First-principles data

InMoO4 (No. 65), (010) surface, slab thickness = 10.2 Å | vdW-DF-C09 | net magnetization 0.1 μB per atom
TiMn2Ag2Se6 (No. 162) | DFT (r2SCAN) | net magnetization 0.7 μB per atom
double perovskite OsFeCa2O6 | HISS (remark: doubtful: the run may have ended in a false, metastable or unconverged electronic or spin state) | net magnetization 0.6 μB per atom
K2MnCl6 (Fm-3m) | DFT-PBEsol | net magnetization 0.3 μB per atom
RhFeBaAs2 (No. 119), (100) surface, slab thickness = 6.0 Å | DFT-PBEsol | net magnetization 0.4 μB per atom
Al2Ti6C (No. 225) | DFT-PBEsol | net magnetization 0.2 μB per atom
LiAg3Ru2O6 (C2/m), (010) surface, 13.3 Å film | BEEF-vdW (remark: doubtful: the cells may be in different spin or electronic states, so their differences needn't come from the stated change) | net magnetization 0.2 μB per atom
Ag2Ni3Rh (No. 1) | DFT-PBEsol (remark: doubtful: the cells may differ in a second way, such as a distortion that only some of them made, so their differences needn't come from the stated change) | net magnetization 0.3 μB per atom